{"compound": "W on Si sites of the (131) twin boundary in the C54 polymorph of TiSi2", "system": "1.37 solute atoms per square nanometre, a-axis shortest, c-axis longest", "method": "DFT-PBEsol", "remark": "not checked against measurements", "segregation energy at the most favourable site relative to the corresponding bulk TiSi2 site, negative if bound [eV]": -0.83}